N-for-C substitution in the near-interface region of SiO2 on polar-oriented 4H-SiC, in 4H-SiC, 1.5 Å from Si-face SiO2/4H-SiC(0001) interface 1, site coordinated by 4 Si
functional: hybrid DFT (HSE06)
remark: one site in one model; this method missed its lab check
U_eff (q = 0): 0.34 eV